Computed values

## Hf at the coincidence interface of Cu(111) with Ru(0001), substituting for Cu 3.2 Å from the interface plane, one solute atom per 0.72 nm², matched at 13:12 surface cells, rotated by 16.1°, Ru strained by -2.7% and -2.7%
r2SCAN results
remark: not checked against measurements; an idealized interface, with no sites tried inside the Ru
E_seg relative to a substitutional site in bulk Cu (negative if bound): -0.21 eV